Calculated properties

formula  space group  case  functional  result
beta-Si<sub>3</sub>N<sub>4</sub>  #176  Pd<sub>Si</sub>, Q = +1, S = 1/2, point group ~Cs  r2SCAN on HSE06 geometries  net spin on all the N atoms 0.63 electrons; net spin on all the Pd atoms 0.34 electrons; net spin on all the Si atoms 0.03 electrons
cubic Y<sub>2</sub>O<sub>3</sub>  -  N<sub>O</sub>–N<sub>O</sub> pair, q = +2, S = 1, approximate C2 symmetry  PBEsol on HSE06 geometries  net spin on all the N atoms 1.62 electrons; net spin on all the O atoms 0.14 electrons; net spin on all the Y atoms 0.23 electrons
ZnO  -  S<sub>O</sub>–N<sub>O</sub> pair, Q = 0, S = 1/2, point group ~Cs  r2SCAN on HSE06 geometries  net spin on all the N atoms 0.61 electrons; net spin on all the O atoms 0.14 electrons; net spin on all the S atoms 0.11 electrons; net spin on all the Zn atoms 0.14 electrons